HSE06 predicts that interstitial C near the interface of nitrided SiO₂ on 4H-SiC(112̄0) (defect bonded to 1 O and 1 Si at q = +2 and to 1 O and 2 Si at q = -1, located in amorphous SiO₂ 5.3 Å from interface 2) (remark: one site in one model; this method missed its lab check) has a C1̄3 isotropic hyperfine constant (A_iso) on the maximum-spin atom, charge state -1 of 37.2 MHz.